## Hf3CoGe2 [Pnma], (100) surface, 10.5 Å film
DFT-PBEsol results
surface energy σ: 1.88 J/m^2

## Mg-La-Al compound Mg4La5Al [P4/mmm, tetragonal], (1 1 0) facet, 8.2 Å thin film
HSE12s results
remark: doubtful: it includes the strain energy of another functional's geometry
surface energy σ: 0.82 J/m^2

## Zr-Ga-Al compound ZrGa2Al [I-4m2, tetragonal], (1 0 0) facet, 5.8 Å thin film
hybrid DFT (HSE06) results
remark: doubtful: it includes the strain energy of another functional's geometry
surface energy σ: 1.75 J/m^2

## PdNi5 [P-62m], (10-10) surface, 15.1 Å film
DFT-PBEsol results
surface energy σ: 2.50 J/m^2

## Ti-In compound Ti2In5 [P4/mbm, tetragonal], (1 0 0) facet, 14.9 Å thin film
DFT (LDA) results
remark: doubtful: it includes the strain energy of another functional's geometry
surface energy σ: 1.44 J/m^2

## Ba2CaAg2S4 (barium calcium silver sulfide) [C2/m, monoclinic], (0 1 0) facet, 4.0 Å thin film
HSE12 results
remark: doubtful: it includes the strain energy of another functional's geometry
surface energy σ: 0.44 J/m^2

## Ir-Co-Ni-Al compound Ir2Co2NiAl5 [P2/m, monoclinic], (1 1 0) facet, 10.6 Å thin film
DFT (r2SCAN) results
surface energy σ: 2.75 J/m^2

## bcc iron (1 1 0) surface [Im-3m, cubic], 5.9 Å thin film
DFT-PBEsol results
surface energy σ: 2.93 J/m^2
lab value: Fe (δ, Im-3m): mean surface energy 2.22 J/m² (high temperature, printed temperature unit doubtful)